{"formula": "alpha-quartz silicon dioxide", "case": "nitrogen-sulfur pair (N_O–S_O)", "xc": "HSE06", "remark": "the host may rearrange around N_O–S_O(+3); N_O–S_O(+3) may not be converged; S_O(+2) may not be converged; the host may rearrange around S_O(+2)", "binding energy (positive if they attract) (N_O(+1) + S_O(+2) → N_O–S_O(+3)) [eV]": 1.73}
{"formula": "ZnO (zinc(II) oxide)", "case": "silver-lithium pair (Ag_Zn–Liᵢ)", "xc": "PBE0", "binding energy (positive if they attract) (Ag_Zn(0) + Li_i(+1) → Ag_Zn–Li_i(+1)) [eV]": 0.30, "binding energy (positive if they attract) (Ag_Zn(-1) + Li_i(+1) → Ag_Zn–Li_i(0)) [eV]": 0.83}
{"formula": "Cs₂LiScCl₆", "sg": "R-3m, #166", "case": "magnesium replacing lithium", "xc": "r2SCAN+rVV10 with HSE06 band edges", "remark": "further charges may be stable", "unpaired electrons (charge +1)": 0.00, "unpaired electrons (charge 0)": 1}
{"formula": "GaTe0.5Se0.5", "sg": "P63/mmc", "case": "random alloy", "xc": "r2SCAN+rVV10", "formation energy [eV per atom]": -0.53}
{"formula": "TaVO₅", "sg": "P2₁/c, #14", "case": "oxygen self-interstitial", "xc": "r2SCAN with HSE06 band edges", "transition level above valence band (+2/+1) [eV]": 0.61, "transition level below conduction band (+2/+1) [eV]": 2.99, "transition level above valence band (+1/0) [eV]": 1.56, "transition level below conduction band (+1/0) [eV]": 2.04, "transition level above valence band (0/-2) [eV]": 2.08, "transition level below conduction band (0/-2) [eV]": 1.52}
{"formula": "fergusonite lanthanum niobate", "sg": "C2/c, #15", "case": "magnesium replacing lanthanum", "xc": "r2SCAN with HSE06 band edges", "unpaired electrons (charge +3)": 0.00, "unpaired electrons (charge +2)": 1, "unpaired electrons (charge +1)": 0.00, "unpaired electrons (charge -1)": 0.00}
{"formula": "ordered Hg₀.₅Cd₀.₅S", "sg": "P-4m2, #115", "case": "neutral sulfur vacancy, μ_S at the S-rich limit", "xc": "r2SCAN+rVV10", "unrelaxed formation energy [eV]": 2.71, "change of net moment [μB]": 0.0}
{"formula": "W0.381Mo0.619S2", "sg": "P63/mmc", "case": "random alloy", "xc": "HSE06", "calculated band gap [eV]": 1.50}